trimolybdenum silicide (#223), vacancy-mediated lithium diffusion, substituting for Mo, as a complex with a vacant Mo site | optB86b-vdW on r2SCAN geometries (remark: not checked against measurements) | solute–vacancy binding enthalpy at 0 K (positive when the pair is bound): 0.16 eV
TiN (Fm-3m), Bi migration by the vacancy mechanism, on N's site, paired with a vacancy of N | optB86b-vdW on r2SCAN geometries (remark: not checked against measurements) | solute–vacancy binding enthalpy at 0 K (positive when the pair is bound): 0.26 eV
niobium diboride (#191), vacancy-mediated molybdenum diffusion, substituting for Nb, as a complex with a vacant Nb site | optB86b-vdW on r2SCAN geometries (remark: not checked against measurements) | solute–vacancy binding enthalpy at 0 K (positive when the pair is bound): 0.06 eV
Ni2Si (Pnma), Ca migration by the vacancy mechanism, on Ni's site, paired with a vacancy of Ni, axes b < a < c | r2SCAN meta-GGA (remark: not checked against measurements) | solute–vacancy binding enthalpy at 0 K (positive when the pair is bound): 0.52 eV
iridium monosilicide (#62), vacancy-mediated tantalum diffusion, at an Ir lattice site with a paired Ir vacancy, cell axes ordered b < a < c | PBEsol on r2SCAN geometries (remark: not checked against measurements) | solute–vacancy binding enthalpy at 0 K (positive when the pair is bound): 0.21 eV
Ta2AlC (#194), vacancy-mediated antimony diffusion, substituting for Al, as a complex with a vacant Al site | RPBE on r2SCAN geometries (remark: not checked against measurements) | solute–vacancy binding enthalpy at 0 K (positive when the pair is bound): 0.45 eV
Ti2AlN (P63/mmc), Cr migration by the vacancy mechanism, on Al's site, paired with a vacancy of Al | RPBE on r2SCAN geometries (remark: not checked against measurements) | solute–vacancy binding enthalpy at 0 K (positive when the pair is bound): -0.03 eV
hafnium(IV) carbide (#225), vacancy-mediated cadmium diffusion, substituting for Hf, as a complex with a vacant Hf site | RPBE on r2SCAN geometries (remark: not checked against measurements; a lower resting form isn't counted) | solute–vacancy binding enthalpy at 0 K (positive when the pair is bound): 2.30 eV
molybdenum monocarbide (#187), vacancy-mediated lithium diffusion, substituting for Mo, as a complex with a vacant Mo site | r2SCAN meta-GGA (remark: not checked against measurements) | solute–vacancy binding enthalpy at 0 K (positive when the pair is bound): 0.42 eV
Nb4N3 (#139), vacancy-mediated calcium diffusion, substituting for Nb, as a complex with a vacant Nb site | RPBE on r2SCAN geometries (remark: not checked against measurements) | solute–vacancy binding enthalpy at 0 K (positive when the pair is bound): 0.05 eV
Ti2AlC (#194), vacancy-mediated cadmium diffusion, substituting for Al, as a complex with a vacant Al site | RPBE on r2SCAN geometries (remark: not checked against measurements) | solute–vacancy binding enthalpy at 0 K (positive when the pair is bound): 0.12 eV
Ti2CN (#141), vacancy-mediated manganese diffusion, ordered alloy, substitutional on the Ti site, paired with a Ti vacancy | PBEsol on r2SCAN geometries (remark: not checked against measurements) | solute–vacancy binding enthalpy at 0 K (positive when the pair is bound): 0.37 eV
titanium carbosilicide (#194), vacancy-mediated palladium diffusion, substituting for Si, as a complex with a vacant Si site | optB86b-vdW on r2SCAN geometries (remark: not checked against measurements) | solute–vacancy binding enthalpy at 0 K (positive when the pair is bound): -0.03 eV
tantalum heminitride (#162), vacancy-mediated beryllium diffusion, substituting for Ta, as a complex with a vacant Ta site | optB86b-vdW on r2SCAN geometries (remark: not checked against measurements) | solute–vacancy binding enthalpy at 0 K (positive when the pair is bound): 0.35 eV
vanadium(III) nitride (#187), vacancy-mediated calcium diffusion, substituting for V, as a complex with a vacant V site | optB86b-vdW on r2SCAN geometries (remark: not checked against measurements; a structure wasn't relaxed in its final electronic state) | solute–vacancy binding enthalpy at 0 K (positive when the pair is bound): 0.84 eV
MoP (P-6m2), Cr migration by the vacancy mechanism, on Mo's site, paired with a vacancy of Mo | r2SCAN meta-GGA (remark: not checked against measurements) | solute–vacancy binding enthalpy at 0 K (positive when the pair is bound): 0.02 eV
tungsten silicide (#139), vacancy-mediated palladium diffusion, substituting for W, as a complex with a vacant W site | optB86b-vdW on r2SCAN geometries (remark: not checked against measurements; may not be converged with the cell's size) | solute–vacancy binding enthalpy at 0 K (positive when the pair is bound): 0.32 eV
iridium(IV) oxide (#136), vacancy-mediated iron diffusion, substituting for Ir, as a complex with a vacant Ir site | PBEsol on r2SCAN geometries (remark: not checked against measurements) | solute–vacancy binding enthalpy at 0 K (positive when the pair is bound): -0.03 eV
ditantalum carbide (#164), vacancy-mediated iron diffusion, substituting for Ta, as a complex with a vacant Ta site | PBEsol on r2SCAN geometries (remark: not checked against measurements) | solute–vacancy binding enthalpy at 0 K (positive when the pair is bound): 0.51 eV
ScAl (#221), vacancy-mediated ruthenium diffusion, substituting for Al, as a complex with a vacant Al site | PBEsol on r2SCAN geometries (remark: not checked against measurements) | solute–vacancy binding enthalpy at 0 K (positive when the pair is bound): 0.14 eV
titanium (#194), vacancy-mediated ruthenium diffusion, substituting for Ti, as a complex with a vacant Ti site | r2SCAN meta-GGA (remark: not checked against measurements) | solute–vacancy binding enthalpy at 0 K (positive when the pair is bound): 0.28 eV